[GGA-PBEsol] orthorhombic TiZr2N (Immm): mean density of states in a window of roughly ±0.2 eV centred on EF = 0.764 states/eV per atom, mean magnitude of the group velocity on the Fermi surface = 2.934 10⁵ m/s, isotropic shear modulus μ (Hill approximation) = 70.55 GPa, polycrystalline Young's modulus (Hill) = 182.8 GPa, direction-averaged Drude plasma frequency = 3.715 eV, ⟨ρλ⟩ (orientational average) = 13.31 10⁻¹⁶ Ω m²